{"formula": "TaN(100) (cubic, clean, distorted)", "case": "surface Ta atom (bonded to 5 N, and to Si of the adsorbate; 0.6 Å below the adsorbate-free surface's top heavy atom) beside reacted SiH2Cl2 (split into ClH2Si (on Ta) and Cl (on Ta)), adsorbate coverage of 0.65 per nm²", "xc": "RPBE ΔSCF on r2SCAN+rVV10 geometries", "remark": "its lab check passed, but had no case like this; the thin slab distorts; the surface is metastable, as it has a lower form; the slab is probably too thin, so it may be 0.4 eV off; its calibration, in a metal, may not carry over; other products may be lower", "binding energy Eb of the tantalum 4f7/2 level with respect to the Fermi energy after calibration to one experimental line [eV]": 23.46}
{"formula": "amorphous InGaZnO4 with 6.9 OH per nm²", "case": "Ta atom (bonded to 5 N, and to O of the surface) of intact adsorbed Ta(NMe2)5, coverage 0.86 per nm²", "xc": "PBEsol ΔSCF on r2SCAN+rVV10 geometries", "remark": "its lab check passed, but had no case like this; one small patch, and a learned potential made the glass; the surface is metastable, as it has a lower form; its calibration, in a metal, may not carry over; at best metastable, as a reacted form is lower; less sure for a transition metal in a compound", "EB(Ta 4f7/2) (adsorbate-free surface E_vac = 0, calibrated to one experimental line) [eV]": 28.95}
{"formula": "amorphous SiO2 with 4.1 OH per nm²", "case": "Ta atom (bonded to 5 F, and to O of the surface) of intact adsorbed TaF5, coverage 0.69 per nm²", "xc": "PBEsol ΔSCF on r2SCAN+rVV10 geometries", "remark": "its lab check passed, but had no case like this; one small patch, and a learned potential made the glass; the surface is metastable, as it has a lower form; its calibration, in a metal, may not carry over; less sure for a transition metal in a compound", "EB(Ta 4f7/2) (adsorbate-free surface E_vac = 0, calibrated to one experimental line) [eV]": 33.85}
{"formula": "pristine Ta(110)", "case": "surface Ta atom (bonded to 10 Ta, and to 2 O and C of the adsorbate; level with the adsorbate-free surface's top heavy atom) beside reacted acetic acid (split into C2H3O (on Ta) and OH (on Ta)), adsorbate coverage of 0.81 per nm²", "xc": "r2SCAN ΔSCF on r2SCAN+rVV10 geometries", "remark": "other products may be lower", "binding energy Eb of the tantalum 4f7/2 level with respect to the Fermi energy after calibration to one experimental line [eV]": 22.38, "binding energy offset of the tantalum 4f7/2 photoemission peak from the substrate's own peak [eV]": 0.81, "Ta 4f7/2 CLS in the initial-state approximation, relative to the substrate peak [eV]": 0.86, "final-state contribution to the Ta 4f7/2 core-level shift relative to the substrate peak [eV]": -0.05}
{"formula": "pristine Mo(110)", "case": "Ta atom (in C8H24N4Ta; bonded to 4 N, and to Mo of the surface) of the adsorbed product of the step Ta(NMe2)5 → Ta(NMe2)4* + NMe2*, adsorbate coverage of 0.89 per nm²", "xc": "RPBE ΔSCF on r2SCAN+rVV10 geometries", "remark": "its lab check passed, but had no case like this; its calibration, in a metal, may not carry over; the product may have lower forms; less sure for a transition metal in a compound", "binding energy Eb of the tantalum 4f7/2 level with respect to the Fermi energy after calibration to one experimental line [eV]": 23.72}
{"formula": "Si₃N₄(0001) (β phase, NH₂: 6.0 nm⁻², NH: 6.0 nm⁻²)", "case": "Ta atom (in C8H24N4Ta; bonded to 4 N, and to N of the surface) of the adsorbed product of the step N-H* + Ta(NMe2)5 → N-Ta(NMe2)4* + HNMe2, adsorbate coverage of 0.67 per nm²", "xc": "HSE06 ΔSCF on r2SCAN+rVV10 geometries", "remark": "its lab check passed, but had no case like this; its calibration, in a metal, may not carry over; the product may have lower forms; less sure for a transition metal in a compound", "EB(Ta 4f7/2) (adsorbate-free surface E_vac = 0, calibrated to one experimental line) [eV]": 28.53}
{"formula": "gaseous (tert-butylimido)tris(dimethylamido)tantalum (Ta(NtBu)(NMe2)3)", "case": "Ta atom (bonded to 4 N), gas phase, single molecule", "xc": "PBEsol ΔSCF on r2SCAN+rVV10 geometries", "remark": "its lab check passed, but lacked some of these elements; its calibration, in a metal, may not carry over; less sure for a transition metal in a compound", "Ta 4f7/2 XPS binding energy on the vacuum scale with single-line experimental calibration [eV]": 28.61}
{"formula": "bare, unpassivated (001) surface of the C54 polymorph of TiSi₂", "case": "Ta atom (in Cl4Ta; bonded to 4 Cl, and to 2 Si and 2 Ti of the surface) of reacted TaCl5 (split into Cl4Ta (on Si and Ti) and Cl (on Ti)), adsorbate coverage of 0.64 per nm²", "xc": "r2SCAN ΔSCF on r2SCAN+rVV10 geometries", "remark": "its lab check passed, but had no case like this; the thin slab distorts; the surface is metastable, as it has a lower form; its calibration, in a metal, may not carry over; other products may be lower; less sure for a transition metal in a compound", "binding energy Eb of the tantalum 4f7/2 level with respect to the Fermi energy after calibration to one experimental line [eV]": 23.58}
{"formula": "bare Si(100) slab with p(2×2) dimer buckling", "case": "Ta atom (bonded to 5 N) of intact adsorbed Ta(NMe2)5, adsorbate coverage of 0.85 per nm²", "xc": "r2SCAN ΔSCF on r2SCAN+rVV10 geometries", "remark": "its lab check passed, but had no case like this; partly dissociated, with a bond stretched by over 18%; its calibration, in a metal, may not carry over; at best metastable, as a reacted form is lower; less sure, as electrons probably drifted into a level that the hole pulls down; less sure for a transition metal in a compound", "EB(Ta 4f7/2) (adsorbate-free surface E_vac = 0, calibrated to one experimental line) [eV]": 30.80}
{"formula": "Ir(111), with a quarter layer of O in fcc hollows (2×2)", "case": "Ta atom (bonded to 5 N) of intact adsorbed Ta(NMe2)5, coverage 0.98 per nm²", "xc": "RPBE ΔSCF on r2SCAN+rVV10 geometries", "remark": "its lab check passed, but had no case like this; its calibration, in a metal, may not carry over; at best metastable, as a reacted form is lower; less sure for a transition metal in a compound", "binding energy Eb of the tantalum 4f7/2 level with respect to the Fermi energy after calibration to one experimental line [eV]": 24.15}
{"formula": "bare Rh(111)", "case": "Ta atom (bonded to 5 Cl, and to 3 Rh of the surface) of intact adsorbed TaCl5, coverage 1.01 per nm²", "xc": "PBEsol ΔSCF on r2SCAN+rVV10 geometries", "remark": "its lab check passed, but had no case like this; its calibration, in a metal, may not carry over; less sure for a transition metal in a compound", "binding energy Eb of the tantalum 4f7/2 level with respect to the Fermi energy after calibration to one experimental line [eV]": 24.04}
{"formula": "clean Si-Co-Si trilayer-terminated CoSi₂(111)", "case": "Ta atom (bonded to 5 N) of intact adsorbed Ta(NMe2)5, adsorbate coverage of 0.91 per nm²", "xc": "r2SCAN ΔSCF on r2SCAN+rVV10 geometries", "remark": "its lab check passed, but had no case like this; its calibration, in a metal, may not carry over; at best metastable, as a reacted form is lower; less sure for a transition metal in a compound", "binding energy Eb of the tantalum 4f7/2 level with respect to the Fermi energy after calibration to one experimental line [eV]": 24.89}
{"formula": "amorphous Al2O3 with 7.2 OH per nm²", "case": "Ta atom (bonded to 5 F, and to 3 O of the surface) of intact adsorbed TaF5, coverage 0.90 per nm²", "xc": "HSE06 ΔSCF on r2SCAN+rVV10 geometries", "remark": "its lab check passed, but had no case like this; one small patch, and a learned potential made the glass; the surface is metastable, as it has a lower form; its calibration, in a metal, may not carry over; a bond of the surface opens; less sure for a transition metal in a compound", "EB(Ta 4f7/2) (adsorbate-free surface E_vac = 0, calibrated to one experimental line) [eV]": 32.83}